First-principles data

- BiGaTeO6 [P312], holes: r²SCAN + spin-orbit coupling thermopower S with 1e+18 carriers/cm³ at 300 K 494 uV/K, thermopower S with 1e+19 carriers/cm³ at 300 K 298 uV/K, thermopower S with 1e+20 carriers/cm³ at 300 K 126 uV/K, thermopower S with 1e+21 carriers/cm³ at 300 K 45 uV/K
- Ca5GeSe6 [C2/m], electrons: HSE06 + spin-orbit coupling thermopower S with 1e+18 carriers/cm³ at 300 K -492 uV/K, thermopower S with 1e+19 carriers/cm³ at 300 K -296 uV/K, thermopower S with 1e+20 carriers/cm³ at 300 K -122 uV/K, thermopower S with 1e+21 carriers/cm³ at 300 K -27 uV/K
- SrPO3F [P21/c], holes: HSE06 + spin-orbit coupling (remark: The holes are so heavy that they may hop rather than move in bands, which the calculation assumes) thermopower S with 1e+18 carriers/cm³ at 300 K 765 uV/K, thermopower S with 1e+19 carriers/cm³ at 300 K 567 uV/K, thermopower S with 1e+20 carriers/cm³ at 300 K 369 uV/K, thermopower S with 1e+21 carriers/cm³ at 300 K 175 uV/K
- triclinic C3H4LiN7O [No. 2], hole transport: HSE06 + spin-orbit coupling thermopower S with 1e+18 carriers/cm³ at 300 K 734 uV/K, thermopower S with 1e+19 carriers/cm³ at 300 K 535 uV/K, thermopower S with 1e+20 carriers/cm³ at 300 K 336 uV/K, thermopower S with 1e+21 carriers/cm³ at 300 K 128 uV/K
- cubic AuSbF6 [No. 225], electron carriers: r²SCAN + spin-orbit coupling (remark: The undoped crystal's own electrons and holes change the coefficient by 10 μV/K or more up to 10¹⁹ per cm³ at 600 K and up to 10¹⁹ at 900 K, and the second set's often at heavier doping and lower temperature too. Those values hang on the gap, and on giving electrons and holes the same relaxation time. r2SCAN usually makes a gap too narrow. HSE06 gives these bands a gap of 1.70 eV) thermopower S with 1e+18 carriers/cm³ at 300 K -406 uV/K, thermopower S with 1e+19 carriers/cm³ at 300 K -214 uV/K, thermopower S with 1e+20 carriers/cm³ at 300 K -68 uV/K
- rhombohedral MgZrO3 [No. 148], electron carriers: HSE06 + spin-orbit coupling thermopower S with 1e+18 carriers/cm³ at 300 K -789 uV/K, thermopower S with 1e+19 carriers/cm³ at 300 K -591 uV/K, thermopower S with 1e+20 carriers/cm³ at 300 K -392 uV/K, thermopower S with 1e+21 carriers/cm³ at 300 K -194 uV/K
- monoclinic BaBiAlS4 [No. 11], hole transport: HSE06 + spin-orbit coupling thermopower S with 1e+18 carriers/cm³ at 300 K 653 uV/K, thermopower S with 1e+19 carriers/cm³ at 300 K 456 uV/K, thermopower S with 1e+20 carriers/cm³ at 300 K 265 uV/K, thermopower S with 1e+21 carriers/cm³ at 300 K 96 uV/K
- triclinic PtS4F [No. 2], hole transport: r²SCAN + spin-orbit coupling thermopower S with 1e+18 carriers/cm³ at 300 K 559 uV/K, thermopower S with 1e+19 carriers/cm³ at 300 K 363 uV/K, thermopower S with 1e+20 carriers/cm³ at 300 K 191 uV/K, thermopower S with 1e+21 carriers/cm³ at 300 K 75 uV/K
- triclinic Au3ScO6 [No. 2], hole transport: HSE06 + spin-orbit coupling thermopower S with 1e+18 carriers/cm³ at 300 K 586 uV/K, thermopower S with 1e+19 carriers/cm³ at 300 K 389 uV/K, thermopower S with 1e+20 carriers/cm³ at 300 K 202 uV/K, thermopower S with 1e+21 carriers/cm³ at 300 K 90 uV/K
- BiScSe3 [P21/m], holes: r²SCAN + spin-orbit coupling (remark: The undoped crystal's own electrons and holes change the coefficient by 10 μV/K or more up to 10¹⁸ per cm³ at 600 K and up to 10¹⁹ at 900 K, and the second set's often at heavier doping and lower temperature too. Those values hang on the gap, and on giving electrons and holes the same relaxation time. r2SCAN usually makes a gap too narrow. HSE06 gives these bands a gap of 0.84 eV) thermopower S with 1e+18 carriers/cm³ at 300 K 483 uV/K, thermopower S with 1e+19 carriers/cm³ at 300 K 285 uV/K, thermopower S with 1e+20 carriers/cm³ at 300 K 100 uV/K, thermopower S with 1e+21 carriers/cm³ at 300 K 31 uV/K
- rhombohedral SrAl2Sb2 [No. 166], hole transport: HSE06 + spin-orbit coupling thermopower S with 1e+18 carriers/cm³ at 300 K 285 uV/K, thermopower S with 1e+19 carriers/cm³ at 300 K 117 uV/K, thermopower S with 1e+20 carriers/cm³ at 300 K 36 uV/K
- monoclinic Sr2Bi2O5 [No. 11], hole transport: HSE06 + spin-orbit coupling thermopower S with 1e+18 carriers/cm³ at 300 K 622 uV/K, thermopower S with 1e+19 carriers/cm³ at 300 K 424 uV/K, thermopower S with 1e+20 carriers/cm³ at 300 K 227 uV/K, thermopower S with 1e+21 carriers/cm³ at 300 K 70 uV/K
- orthorhombic Ca2BiIrO8 [No. 65], electron carriers: r²SCAN + spin-orbit coupling (remark: The undoped crystal's own electrons and holes change the coefficient by 10 μV/K or more up to 10¹⁸ per cm³ at 300 K, up to 10²⁰ at 600 K and up to 10²¹ at 900 K, and the second set's often at heavier doping and lower temperature too. Those values, of which some even have their sign reversed, hang on the gap, and on giving electrons and holes the same relaxation time. r2SCAN usually makes a gap too narrow. HSE06 gives these bands a gap of 1.25 eV) thermopower S with 1e+18 carriers/cm³ at 300 K -725 uV/K, thermopower S with 1e+19 carriers/cm³ at 300 K -541 uV/K, thermopower S with 1e+20 carriers/cm³ at 300 K -346 uV/K, thermopower S with 1e+21 carriers/cm³ at 300 K -164 uV/K
- tetragonal PbZrO4 [No. 109], hole transport: HSE06 + spin-orbit coupling thermopower S with 1e+18 carriers/cm³ at 300 K 572 uV/K, thermopower S with 1e+19 carriers/cm³ at 300 K 374 uV/K, thermopower S with 1e+20 carriers/cm³ at 300 K 187 uV/K, thermopower S with 1e+21 carriers/cm³ at 300 K 56 uV/K
- orthorhombic La2BiInO7 [No. 74], electron carriers: HSE06 + spin-orbit coupling thermopower S with 1e+18 carriers/cm³ at 300 K -384 uV/K, thermopower S with 1e+19 carriers/cm³ at 300 K -195 uV/K, thermopower S with 1e+20 carriers/cm³ at 300 K -61 uV/K
- Sr2Sn [Pnma], electrons: r²SCAN + spin-orbit coupling (remark: The undoped crystal's own electrons and holes change the coefficient by 10 μV/K or more up to 10¹⁸ per cm³ at 600 K and up to 10¹⁹ at 900 K, and the second set's often at heavier doping and lower temperature too. Those values hang on the gap, and on giving electrons and holes the same relaxation time. r2SCAN usually makes a gap too narrow. HSE06 gives these bands a gap of 0.57 eV) thermopower S with 1e+18 carriers/cm³ at 300 K -348 uV/K, thermopower S with 1e+19 carriers/cm³ at 300 K -166 uV/K, thermopower S with 1e+20 carriers/cm³ at 300 K -80 uV/K, thermopower S with 1e+21 carriers/cm³ at 300 K -33 uV/K
- Ba2LaTaO6 [R-3], electrons: r²SCAN + spin-orbit coupling thermopower S with 1e+18 carriers/cm³ at 300 K -625 uV/K, thermopower S with 1e+19 carriers/cm³ at 300 K -431 uV/K, thermopower S with 1e+20 carriers/cm³ at 300 K -260 uV/K, thermopower S with 1e+21 carriers/cm³ at 300 K -98 uV/K
- Bi2GeO5 [C2/c], electrons: HSE06 + spin-orbit coupling thermopower S with 1e+18 carriers/cm³ at 300 K -556 uV/K, thermopower S with 1e+19 carriers/cm³ at 300 K -360 uV/K, thermopower S with 1e+20 carriers/cm³ at 300 K -175 uV/K, thermopower S with 1e+21 carriers/cm³ at 300 K -30 uV/K
- monoclinic Sr3Al2P4 [No. 15], electron carriers: HSE06 + spin-orbit coupling thermopower S with 1e+18 carriers/cm³ at 300 K -460 uV/K, thermopower S with 1e+19 carriers/cm³ at 300 K -265 uV/K, thermopower S with 1e+20 carriers/cm³ at 300 K -106 uV/K, thermopower S with 1e+21 carriers/cm³ at 300 K -62 uV/K
- monoclinic La2W3O12 [No. 15], electron carriers: r²SCAN + spin-orbit coupling thermopower S with 1e+18 carriers/cm³ at 300 K -593 uV/K, thermopower S with 1e+19 carriers/cm³ at 300 K -396 uV/K, thermopower S with 1e+20 carriers/cm³ at 300 K -204 uV/K, thermopower S with 1e+21 carriers/cm³ at 300 K -47 uV/K
- monoclinic Sn3F8 [No. 14], electron carriers: HSE06 + spin-orbit coupling thermopower S with 1e+18 carriers/cm³ at 300 K -530 uV/K, thermopower S with 1e+19 carriers/cm³ at 300 K -334 uV/K, thermopower S with 1e+20 carriers/cm³ at 300 K -166 uV/K, thermopower S with 1e+21 carriers/cm³ at 300 K -63 uV/K
- tetragonal MgCdZn2S4 [No. 121], electron carriers: HSE06 + spin-orbit coupling thermopower S with 1e+18 carriers/cm³ at 300 K -298 uV/K, thermopower S with 1e+19 carriers/cm³ at 300 K -124 uV/K, thermopower S with 1e+20 carriers/cm³ at 300 K -33 uV/K
- tetragonal TbRuAsO [No. 129], electron carriers: r²SCAN + spin-orbit coupling (remark: The undoped crystal's own electrons and holes change the coefficient by 10 μV/K or more up to 10²¹ per cm³ at 300 K, up to 10²¹ at 600 K and up to 10²¹ at 900 K, and the second set's often at heavier doping and lower temperature too. Those values, of which some even have their sign reversed, hang on the overlap, and on giving electrons and holes the same relaxation time. r2SCAN can close a real gap. In the DFT code and without spin-orbit coupling, HSE06 gives these bands no gap) thermopower S with 1e+18 carriers/cm³ at 300 K 6 uV/K, thermopower S with 1e+19 carriers/cm³ at 300 K 6 uV/K, thermopower S with 1e+20 carriers/cm³ at 300 K 6 uV/K, thermopower S with 1e+21 carriers/cm³ at 300 K 6 uV/K
- palmierite-type Sr3V2O8, electron carriers: HSE06 + spin-orbit coupling thermopower S with 1e+18 carriers/cm³ at 300 K -678 uV/K, thermopower S with 1e+19 carriers/cm³ at 300 K -480 uV/K, thermopower S with 1e+20 carriers/cm³ at 300 K -285 uV/K, thermopower S with 1e+21 carriers/cm³ at 300 K -110 uV/K
- trigonal AgMgRhF6 [No. 163], hole transport: r²SCAN + spin-orbit coupling (remark: The holes are so heavy that they may hop rather than move in bands, which the calculation assumes) thermopower S with 1e+18 carriers/cm³ at 300 K 773 uV/K, thermopower S with 1e+19 carriers/cm³ at 300 K 574 uV/K, thermopower S with 1e+20 carriers/cm³ at 300 K 376 uV/K, thermopower S with 1e+21 carriers/cm³ at 300 K 181 uV/K
- rhombohedral Ga7Se10 [No. 155], hole transport: DFT-HSE06 (remark: The holes are so heavy that they may hop rather than move in bands, which the calculation assumes) thermopower S with 1e+18 carriers/cm³ at 300 K 676 uV/K, thermopower S with 1e+19 carriers/cm³ at 300 K 477 uV/K, thermopower S with 1e+20 carriers/cm³ at 300 K 277 uV/K, thermopower S with 1e+21 carriers/cm³ at 300 K 54 uV/K
- PtSi3As2 [P1], holes: HSE06 + spin-orbit coupling thermopower S with 1e+18 carriers/cm³ at 300 K 479 uV/K, thermopower S with 1e+19 carriers/cm³ at 300 K 291 uV/K, thermopower S with 1e+20 carriers/cm³ at 300 K 140 uV/K, thermopower S with 1e+21 carriers/cm³ at 300 K 41 uV/K
- monoclinic Cu2ZnSnTe3Se [No. 8], hole transport: HSE06 + spin-orbit coupling thermopower S with 1e+18 carriers/cm³ at 300 K 389 uV/K, thermopower S with 1e+19 carriers/cm³ at 300 K 207 uV/K, thermopower S with 1e+20 carriers/cm³ at 300 K 84 uV/K, thermopower S with 1e+21 carriers/cm³ at 300 K 33 uV/K
- rhombohedral Sr3YRhO6 [No. 167], hole transport: r²SCAN + spin-orbit coupling (remark: The holes are so heavy that they may hop rather than move in bands, which the calculation assumes) thermopower S with 1e+18 carriers/cm³ at 300 K 768 uV/K, thermopower S with 1e+19 carriers/cm³ at 300 K 570 uV/K, thermopower S with 1e+20 carriers/cm³ at 300 K 372 uV/K, thermopower S with 1e+21 carriers/cm³ at 300 K 176 uV/K
- tetragonal Mg2SnGeP4 [No. 82], hole transport: HSE06 + spin-orbit coupling thermopower S with 1e+18 carriers/cm³ at 300 K 484 uV/K, thermopower S with 1e+19 carriers/cm³ at 300 K 300 uV/K, thermopower S with 1e+20 carriers/cm³ at 300 K 160 uV/K, thermopower S with 1e+21 carriers/cm³ at 300 K 63 uV/K
- anticotunnite Li2O, electron carriers: HSE06 + spin-orbit coupling thermopower S with 1e+18 carriers/cm³ at 300 K -461 uV/K, thermopower S with 1e+19 carriers/cm³ at 300 K -267 uV/K, thermopower S with 1e+20 carriers/cm³ at 300 K -101 uV/K, thermopower S with 1e+21 carriers/cm³ at 300 K -25 uV/K
- K2ZrSi3O9 [P63/m], electrons: r²SCAN + spin-orbit coupling thermopower S with 1e+18 carriers/cm³ at 300 K -412 uV/K, thermopower S with 1e+19 carriers/cm³ at 300 K -220 uV/K, thermopower S with 1e+20 carriers/cm³ at 300 K -98 uV/K, thermopower S with 1e+21 carriers/cm³ at 300 K -99 uV/K